Calculated properties

[HSE06@PBE] BaSrCl4 (P4/mmm), (101) surface, 8.2 Å film: theoretical lowest direct bandgap = 6.507 eV
[DFT-HSE06] CdHgZnSe3 (P3m1): theoretical lowest direct bandgap = 0.971 eV
[DFT-HSE06] Ga2Al2As3Sb (R3m): theoretical lowest direct bandgap = 0.423 eV
[HSE06@PBE] B2CS (R3m): theoretical lowest direct bandgap = 4.050 eV